Calculated properties

crystal  case  functional  remark  result
bare ruthenium(0001)  reaction C4H10O3P* + H2 → BuPO3H2 + H* at a full inhibitor layer of butylphosphonic acid (bound by BuPO3H2 → PC4H10O3* + ½ H2; 5.7 per nm²), 1.57 nm² cell  rev-vdW-DF2//r2SCAN+rVV10  r2SCAN+rVV10 missed its lab check on layers' densities and losses; other bonds change too  ΔE$_{rxn}$ (separated reactants → separated products) 1.03 eV; energy required to desorb the gaseous product 0.49 eV
reaction Mo(N(CH3)2)4* + H* → Mo(N(CH3)2)3* + HN(CH3)2* on Mo(111)  -  rev-vdW-DF2  this method puts whole depositions too far uphill  reaction energy with each species adsorbed separately -2.50 eV